{"formula": "a-InGaZnO4", "case": "O atom (bonded to 1 In and 3 Zn; 2.95 Å from the defect) at an O vacancy holding one H (charge +1; as H on metal; the missing O was bonded to 2 Ga and 1 Zn; nearest metals Ga at 1.8 Å, Zn at 2.0 Å, Ga at 2.8 Å, Zn at 3.2 Å and In at 3.3 Å)", "xc": "LAK on r²SCAN geometries", "remark": "such values missed their lab check; a learned potential made the glass; the sign means little, as η is near 1", "quadrupole coupling C_Q of ¹⁷O [MHz]": 1.97}
{"formula": "non-crystalline In–Ga–Zn oxide with [In]:[Ga]:[Zn] = 4:2:3", "case": "O atom (bonded to 2 In, 1 Ga and 1 Zn; 3.00 Å from the defect) at interstitial H (charge +1; as a hydroxyl; nearest metals Zn at 2.4 Å, In at 2.4 Å, In at 2.7 Å, In at 2.8 Å and In at 3.0 Å)", "xc": "LAK on r²SCAN geometries", "remark": "such values missed their lab check; a learned potential made the glass", "quadrupole coupling C_Q of ¹⁷O [MHz]": -2.95}